{"compound": "Rb2Ag4S3", "space_group": "C2/m", "system": "Se substituting for S (site 2 of 3), 1 in 12", "method": "r²SCAN", "substitution energy E_sub [eV]": -0.01}
{"compound": "Au6In", "space_group": "R-3", "method": "HSE06", "average DOS within approximately ±0.4 eV of the Fermi level [states/eV per atom]": 0.245}
{"compound": "B4Nb3Ti", "space_group": "Pmm2", "system": "S_{B} defect (site 4 of 4), 1 in every 16 substituted", "method": "r2SCAN+SOC", "average DOS within approximately ±0.4 eV of the Fermi level [states/eV per atom]": 0.234}
{"compound": "Cd4S3SnTe2", "space_group": "R3m", "system": "(11-20)-oriented surface, 8.3 Å thick film", "method": "HSE06", "theoretical min. direct gap [eV]": 2.090}
{"compound": "S2Sc6SeTe3", "space_group": "C2/m", "system": "Cl_{S} defect, 25% Cl substitution", "method": "PBEsol", "average DOS within approximately ±0.4 eV of the Fermi level [states/eV per atom]": 0.466}
{"compound": "ScPd4Ga2Al", "space_group": "R-3m", "system": "(10-10) surface, 5.1 Å film", "method": "HSE12", "theoretical VBM–CBM gap [eV]": 0.00}
{"compound": "W2CoRuCu3Ni", "space_group": "C2/m", "method": "r²SCAN", "bulk modulus B_0 [GPa]": 232}
{"compound": "tin monoarsenide", "space_group": "P6_3/mmc", "system": "(10-10)-oriented surface, 3.4 Å thick film", "method": "HSE06", "remark": "doubtful: it includes the strain energy of another functional's geometry", "specific surface energy [J/m²]": 0.57}
{"compound": "CaPtP", "space_group": "P-6m2", "system": "(11-20) surface, 4.0 Å film", "method": "r²SCAN", "theoretical VBM–CBM gap [eV]": 0.00}
{"compound": "CaGe2O5", "space_group": "Pbam", "system": "Cd_{Ca} defect, 1 in every 4 substituted", "method": "HSE06", "lattice constant a [angstrom]": 7.351, "lattice parameter b [angstrom]": 8.244, "c lattice constant [angstrom]": 5.717, "mean dopant-site bond length (CN = 8) [angstrom]": 2.429, "atomic volume change ΔΩ/Ω_0 [%]": -0.262}
{"compound": "Ir2NiPt2", "space_group": "C2/m", "method": "PBEsol", "formation enthalpy [eV per atom]": 0.07}
{"compound": "MgRh2Zn2", "space_group": "P4/mbm", "method": "PBEsol", "atomic volume [Å3/atom]": 14.4}
{"compound": "Ag2SiTe4Zn", "space_group": "I-4", "method": "BLYP+U", "theoretical largest gap near E_F [eV]": 0.669, "theoretical electronic gap between occupied and empty levels [eV]": 0.669}
{"compound": "moissanite-6H (carborundum)", "system": "Ge_{C} defect (site 1 of 3), 16.7% Ge substitution", "method": "LDA", "theoretical electronic gap between occupied and empty levels [eV]": 0.000}
{"compound": "AgAl5Ti4", "space_group": "P4/mmm", "method": "r2SCAN+D3(BJ)", "formation enthalpy [eV per atom]": -0.39}
{"compound": "CuIrZn6", "space_group": "Pmm2", "system": "Va_{Zn}[0] defect (site 2 of 4), 32-atom host supercell", "method": "r²SCAN", "average DOS within approximately ±0.4 eV of the Fermi level [states/eV per atom]": 0.290}
{"compound": "HfTiSe4", "system": "sheet", "method": "PBEsol", "workfunction [eV]": 5.29}
{"compound": "GaPd8Te2", "space_group": "P-1", "method": "PBEsol", "remark": "doubtful: it relaxed to a cell whose proportions differ from the given one's by over 8%", "bulk modulus B_0 [GPa]": 158}
{"compound": "As4La8PSe3", "space_group": "R-3m", "system": "Va_{As}[0] defect (site 2 of 2), 32-atom host supercell", "method": "r2SCAN+SOC", "average DOS within approximately ±0.4 eV of the Fermi level [states/eV per atom]": 0.427}
{"compound": "Al3CoNi2Zr3", "system": "slab cut parallel to the (10-10) plane, film thickness ~12 Å, plane indexed on the ordered lattice", "method": "PBEsol", "workfunction [eV]": 3.79}
{"compound": "CaS5Sn2", "space_group": "P-1", "system": "(010)-oriented surface, 12.8 Å thick film", "method": "PET-MAD-S 1.6 (machine-learned potential)", "specific surface energy [J/m²]": 0.46}
{"compound": "AgCNO", "space_group": "P2_1/m", "system": "Va_{C}[0] defect, 32-atom host supercell", "method": "r2SCAN+D3(BJ)", "theoretical largest gap near E_F [eV]": 1.120, "theoretical electronic gap between occupied and empty levels [eV]": 0.876}
{"compound": "NiPd2Rh7", "space_group": "C2", "method": "HSE06", "remark": "doubtful: the cell isn't fully relaxed", "formation enthalpy [eV per atom]": -0.03}
{"compound": "manganese aluminum", "space_group": "P4/mmm", "system": "(101)-oriented surface, 10.7 Å thick film", "method": "HISS", "remark": "doubtful", "workfunction [eV]": 4.63}
{"compound": "AlGaInSb3", "space_group": "Pm", "system": "Pb_{Al} defect (site 2 of 2), 1 in every 4 substituted", "method": "r²SCAN", "substitution energy E_sub [eV]": 1.10}
{"compound": "wurtzite zinc telluride", "space_group": "P6_3mc", "system": "Ca_{Zn} defect, 1 in every 18 substituted", "method": "r²SCAN", "lattice constant a [angstrom]": 4.351, "c lattice constant [angstrom]": 7.162, "mean dopant-site bond length (CN = 4) [angstrom]": 2.966, "atomic volume change ΔΩ/Ω_0 [%]": 2.688}
{"compound": "MgPd2", "space_group": "Pnma", "system": "(001)-oriented surface, 12.2 Å thick film", "method": "r2SCAN+SOC", "remark": "doubtful", "average DOS within approximately ±0.2 eV of the Fermi level [states/eV per atom]": 0.448}
{"compound": "Cl4Sr", "space_group": "P-1", "system": "I_{Cl} defect (site 3 of 4), 1 in every 24 substituted", "method": "r²SCAN", "substitution energy E_sub [eV]": -0.33}
{"compound": "NaSr2Ta3O9", "space_group": "P-3m1", "method": "HSE06", "average DOS within approximately ±0.4 eV of the Fermi level [states/eV per atom]": 0.169}
{"compound": "Ag10In3Sb2Sn", "space_group": "Pm", "system": "O_{i}[0] defect, 32-atom supercell, referenced to the pure elements", "method": "SevenNet-0 (machine-learned potential)", "ΔE_f [eV]": -1.13}
{"compound": "AgS2SbSe", "space_group": "Cm", "method": "r²SCAN", "atomic volume [Å3/atom]": 25.6}
{"compound": "MoCu", "space_group": "P4/mmm", "method": "PBEsol", "formation enthalpy [eV per atom]": 0.22}